Computed values

DFT-PBEsol gives OsBC [P-6m2] a near-Fermi-level density of states (DOS, window half-width ≈ 0.2 eV) of 0.642 states/eV per atom and a Fermi velocity averaged over the Fermi surface of 5.460 10⁵ m/s.
DFT-PBEsol gives MgAl2HfO6 [P4/mmm] an enthalpy of formation of -2.78 eV atom⁻¹.
DFT-PBEsol predicts that HfVSn2S8 [C2/m] (using the TiVSn2S8 cell parameters) has a magnetic moment per atom of 0.10 Bohr magnetons per atom.
PET-OMat-S (machine-learned potential) gives YSc4N5 [C2/m] (+2% biaxial strain in the (001) plane) a V/N of 12.6 Å3/atom.